{"compound": "Ba2Sr2Fe4O11", "space_group": "Cmmm", "method": "r²SCAN+U", "remark": "without LO-TO splitting", "highest optical phonon frequency at Γ [cm-1]": 575}
{"compound": "tricalcium borate (Ca3(BO3)2)", "space_group": "No. 58", "method": "r2SCAN", "remark": "without LO-TO splitting", "highest optical phonon frequency at Γ [cm-1]": 1278}